First-principles data

We ran LDA on ordered InSe₀.₅S₀.₅ (R3m) and found that its elastic constant C13 is 21.63 GPa, its elastic constant C33 is 52.15 GPa and its elastic constant C44 is 16.34 GPa. We ran SevenNet-l3i5 (machine-learned potential) on Ni₃CoB₂ (Fmm2) ((001) plane strained biaxially by +1.5%, remaining dimensions unchanged) and found that its energy relative to the unstrained cell is 6.718 meV/atom and its mean in-plane stress, positive in tension is 7.905 GPa. When BiLiI₄ (C2/m) is calculated with GW (G0W0@PBE), the calculated band gap is 2.94 eV. When MoMnBa₂O₆ (Fm3̄m) (+1.5% equibiaxial strain in (001)) is calculated with PBEsol, the density is 6.651 g/cm³, the mean distance to the nearest neighbour is 2.132 Å, the shortest distance from Mn to its first shell of neighbours is 1.968 Å, the longest distance from Mn to its first shell of neighbours is 2.117 Å and the strain normal to the (001) plane is -2.084 %. We ran MACE-MPA-0 (machine-learned potential) on MgK₂O₂ (Immm) and found that its shear modulus (Hill average) is 11.79 GPa, its Young's modulus (Hill average) is 31.66 GPa, its Poisson's ratio (Hill average) is 0.342, its longitudinal speed of sound in a polycrystal is 4.531 km/s, its transverse speed of sound in a polycrystal is 2.221 km/s and its elastic Debye temperature is 279.9 K. When WFeSr₃O₇ (I4mm) (strained +3.6% in shear between [001] and [110]) is calculated with PBE, the net moment is 0.32 μB per atom. When rock-salt zirconium mononitride is calculated with LAK, the density of states within about 0.2 eV of the Fermi level is 0.338 states/eV per atom and the mean Fermi velocity is 10.13 10⁵ m/s. We ran PET-OMat-S (machine-learned potential) on AlGa₅NAs₅ (Pm) and found that its elastic Debye temperature is 345.2 K. When ordered In₀.₅Al₀.₅BSb₂ (Cm) is calculated with PBE+SOC, the density of states within about 0.2 eV of the Fermi level is 0.123 states/eV per atom. When Sn₃Fe₁₃ (Pm3̄m) (pressurized to 5 GPa) is calculated with PBEsol, the volume is 12.2 Å³ per atom. When ordered In₀.₄Ga₀.₄Al₀.₂N (Imm2) (+2% equibiaxial strain in (001)) is calculated with LDA, the calculated smallest direct gap is 0.909 eV. In experiments on YNbO4 (M fergusonite (monoclinic), C2/c), the highest zone-centre phonon is 832 cm⁻¹ (Raman-active modes only, Raman spectroscopy). We ran MACE-MPA-0 (machine-learned potential) on yttrium orthoniobate (Pmn2₁) (remark: without LO-TO splitting) and found that its top optical phonon is 771 cm⁻¹.